{"formula": "Cu(111) (clean surface)", "case": "reaction Si2Cl6 → Si2Cl5* + Cl* at a full inhibitor layer of aniline (bound by aniline → C6H6N* + ½ H2; 5.4 per nm²), less one molecule per cell,, 1.48 nm² cell", "xc": "r2SCAN+rVV10", "remark": "an unconfirmed saddle; the inhibitors move aside, over an unknown barrier", "shorter of the two reacting Si-Cl distances at the TS [Å]": 2.02, "longer of the two reacting Si-Cl distances at the TS [Å]": 2.56, "reacting Si–Cu bond distance at the saddle point [Å]": 3.98, "reacting Cl–Cu bond distance at the saddle point [Å]": 2.95}
{"formula": "amorphous Al2O3 with 7.2 OH per nm²", "case": "reaction O-[C8H11O2Si]* + MoCl5 → O-MoCl4* + [C8H11O2Si]Cl at a full inhibitor layer of trimethoxy(phenyl)silane (bound by SiPh(OMe)3 + H* → SiC8H11O2* + CH4O; 1.8 per nm²), 1.11 nm² cell", "xc": "r2SCAN+rVV10", "remark": "an unconfirmed saddle; one patch of a glass that a learned potential made; the slab has a lower form", "reacting Si–Cl bond distance at the saddle point [Å]": 2.14, "reacting Mo–O bond distance at the saddle point [Å]": 1.74, "reacting Si–O bond distance at the saddle point [Å]": 2.06, "reacting Mo–Cl bond distance at the saddle point [Å]": 2.92}
{"formula": "amorphous MoO₃ with 4.1 × 10¹⁴ OH/cm² (model of Mo native oxide)", "case": "reaction O-[C4H12NSi]* + HfCl4 → O-HfCl3* + [C4H12NSi]Cl at a full inhibitor layer of bis(dimethylamino)dimethylsilane (bound by SiMe2(NMe2)2 + H* → SiC4H12N* + C2H7N; 2.0 per nm²), 1.46 nm² cell", "xc": "r2SCAN+rVV10", "remark": "an unconfirmed saddle; one patch of a glass that a learned potential made", "reacting Si–Cl bond distance at the saddle point [Å]": 3.18, "reacting Hf–O bond distance at the saddle point [Å]": 2.24, "reacting Si–O bond distance at the saddle point [Å]": 2.89, "reacting Hf–Cl bond distance at the saddle point [Å]": 2.41}
{"formula": "OH-terminated amorphous Ta₂O₅ (4.7 OH nm⁻²)", "case": "reaction O-[C5H13O2Si]* + MoCl5 → O-MoCl4* + [C5H13O2Si]Cl at a full inhibitor layer of trimethoxy(propyl)silane (bound by Si(nPr)(OMe)3 + H* → SiC5H13O2* + CH4O; 1.6 per nm²), 1.27 nm² cell", "xc": "r2SCAN+rVV10", "remark": "an unconfirmed saddle; one patch of a glass that a learned potential made; the slab has a lower form", "reacting Si–Cl bond distance at the saddle point [Å]": 2.27, "reacting Mo–O bond distance at the saddle point [Å]": 1.80, "reacting Si–O bond distance at the saddle point [Å]": 2.13, "reacting Mo–Cl bond distance at the saddle point [Å]": 2.59}
{"formula": "hydroxylated rutile-type SnO₂(110) with 4.7 μ1-OH and 4.7 μ2-OH per nm²", "case": "reaction O-[C3H9Si]* + MoCl5 → O-MoCl4* + [C3H9Si]Cl at a full inhibitor layer of (dimethylamino)trimethylsilane (bound by SiMe3(NMe2) + H* → SiC3H9* + C2H7N; 2.3 per nm²), less one molecule per cell,, 1.29 nm² cell", "xc": "r2SCAN+rVV10", "remark": "an unconfirmed saddle; sensitive to the slab's thickness", "reacting Si–Cl bond distance at the saddle point [Å]": 2.22, "reacting Mo–O bond distance at the saddle point [Å]": 2.72, "reacting Si–O bond distance at the saddle point [Å]": 1.97, "reacting Mo–Cl bond distance at the saddle point [Å]": 2.46}
{"formula": "OH-terminated amorphous SiO₂ (4.1 OH nm⁻²)", "case": "reaction O-[C5H10F3Si]* + HfCl4 → O-HfCl3* + [C5H10F3Si]Cl at a full inhibitor layer of (dimethylamino)dimethyl(3,3,3-trifluoropropyl)silane (bound by SiMe2(C2H4CF3)(NMe2) + H* → SiC5H10F3* + C2H7N; 2.1 per nm²), 1.45 nm² cell", "xc": "r2SCAN+rVV10", "remark": "one patch of a glass that a learned potential made; the slab has a lower form", "reacting Si–Cl bond distance at the saddle point [Å]": 2.37, "reacting Hf–O bond distance at the saddle point [Å]": 2.18, "reacting Si–O bond distance at the saddle point [Å]": 2.11, "reacting Hf–Cl bond distance at the saddle point [Å]": 2.57}
{"formula": "Si₀.₅Ge₀.₅(100) whose mixed Si-Ge dimers bear OH on Si and H on Ge, on alternating sides of the row", "case": "reaction O-[C3H9Si]* + HfCl4 → O-HfCl3* + [C3H9Si]Cl at a full inhibitor layer of (dimethylamino)trimethylsilane (bound by SiMe3(NMe2) + H* → SiC3H9* + C2H7N; 3.3 per nm²), less one molecule per cell,, 1.22 nm² cell", "xc": "r2SCAN+rVV10", "remark": "one random arrangement of the alloy", "reacting Si–Cl bond distance at the saddle point [Å]": 2.64, "reacting Hf–O bond distance at the saddle point [Å]": 2.15, "reacting Si–O bond distance at the saddle point [Å]": 2.22, "reacting Hf–Cl bond distance at the saddle point [Å]": 2.45}